Simulation summary

amorphous Al₂O₃ with 7.2 OH/nm², reaction O-H* + HfI4 → O-HfI3* + HI, 1.11 nm² cell, gas at 10 Pa by transition-state theory on r2SCAN+rVV10 (remark: this method missed its lab check on sticking probabilities; a higher saddle may lie on the way; a lower path may exist; one patch of a glass that a learned potential made; other bonds change too; the slab has a lower form) => log10 of the reverse rate constant in s⁻¹ at 250 °C 12.0, log10 of the probability of reaction per gas-surface collision at 250 °C 0.0
bare TiN(100) surface, reaction C3H9Si* + H2 → C3H10Si + H* at a full inhibitor layer of chlorotrimethylsilane (bound by SiMe3Cl → SiC3H9* + Cl*; 2.2 per nm²), 1.78 nm² cell, gas at 10 Pa by transition-state theory on rev-vdW-DF2//r2SCAN+rVV10 (remark: r2SCAN+rVV10 missed its lab check on layers' densities and losses) => log10 of the reverse rate constant in s⁻¹ at 250 °C 5.1, Arrhenius activation energy for product desorption into the gas phase at 250 °C 0.69 eV, base-10 logarithm of the product desorption rate constant in s⁻¹ at 250 °C 10.4, log10 of the probability of reaction per gas-surface collision at 250 °C -9.3
clean Ru(0001) surface, reaction AlH3(NMe3) → AlH2(NMe3)* + H* (AlH3(NMe3) = trihydrido(trimethylamine)aluminium) at a full inhibitor layer of aniline (bound by aniline → C6H6N* + ½ H2; 1.9 per nm²), 1.57 nm² cell, gas at 10 Pa by transition-state theory on r2SCAN+rVV10 (remark: not checked against measurements; no path to this product was searched; with estimated vibrations) => log10 of the reverse rate constant in s⁻¹ at 250 °C 12.7
bare W(110), reaction MoCl5 → MoCl4* + Cl* at a full inhibitor layer of trimethylamine (bound by NMe3 → C3H8N* + ½ H2; 3.4 per nm²), less one molecule per cell,, 1.48 nm² cell, gas at 10 Pa by transition-state theory on r2SCAN+rVV10 (remark: not checked against measurements; an unconfirmed saddle; other bonds change too; with estimated vibrations) => log10 of the reverse rate constant in s⁻¹ at 400 °C 4.1